DFT results

InAl2Sb3 [Cc, #9] / the RPA on the bulk modulus (on r2SCAN's orbitals) / RPA bulk modulus: 55.9 GPa
MoZn7 [Fm-3m] / the RPA on the bulk modulus (on r2SCAN's orbitals) / RPA bulk modulus: 106 GPa